{"compound": "zinc nickel oxide ZnNi₂O₄", "space_group": "I4₁/a, No. 88", "method": "r2SCAN+U", "VBM offset between the two spin channels [eV]": 1.07, "fully spin-polarised energy range at the bottom of the conduction band [eV]": 1.53}
{"compound": "rubidium manganese iron chloride Rb₂MnFeCl₆", "space_group": "Immm, No. 71", "method": "r2SCAN+U+rVV10", "VBM offset between the two spin channels [eV]": 0.97, "fully spin-polarised energy range at the bottom of the conduction band [eV]": 1.07}